DFT results

- defective rutile TiO2 with 4 Ti substituted by Sb and 1 additional Ti atom removed in a cell of 16 formula units, lowest-energy configuration found, zero stress, SG C2/m, ideal rutile axes a ≤ b, single-domain, 0 K, strain held fixed: DFT (PBEsol) (remark: the same calculation in r2SCAN+rVV10 missed its lab check; the rutile cell can't hold a distortion that may lower it; a very soft mode makes the permittivity uncertain along one axis; functionals disagree over twofold along one direction; undoped rutile TiO2 comes out much too soft) lowest principal value of the static dielectric constant κ 65.6, intermediate principal static relative permittivity 71.8, static dielectric constant κ along the highest-permittivity principal axis 600